DFT results

Compound	System	Theory	Shortest bond length Ti-N [Å]	Longest bond length Ti-N [Å]	Bond length Ti-C (to the adsorbate) [Å]
bare TiN(100)	surface Ti atom (bonded to 5 N, and to C of the adsorbate; 0.1 Å below the adsorbate-free surface's top heavy atom) beside intact adsorbed AlEt3, coverage 0.86 per nm²	r2SCAN+rVV10	2.05	2.20	2.59